DFT results

Calculations on S substituted for the threefold-coordinated N of a dangling bond backed by three Ga, near the Al2O3/GaN(0001) interface (1.2 Å into the GaN from interface 2, the N face, (000-1), of GaN against Al2O3) with hybrid DFT (HSE06) (remark: one site in one model; shallow levels aren't counted) yield a stable charge across the gap of GaN of 0.00 e.